amorphous SiO2 with 4.1 OH per nm², reaction O-H* + Si2Cl6 → O-Si(SiCl3)Cl2* + HCl, 1.45 nm² cell, gas at 10 Pa | transition-state theory on optB88-vdW//r2SCAN+rVV10 (remark: r2SCAN+rVV10 missed its lab check on sticking probabilities; one patch of a glass that a learned potential made; the saddle may be that of another motion; the slab has a lower form) | log10 of the net rate per site in s⁻¹, ignoring competing reactions (150 °C) -0.9 | log10 of the net rate per site in s⁻¹, ignoring competing reactions (250 °C) -1.0 | log10 of the net rate per site in s⁻¹, ignoring competing reactions (350 °C) -1.1 | log10 of the net rate per site in s⁻¹, ignoring competing reactions (450 °C) -1.2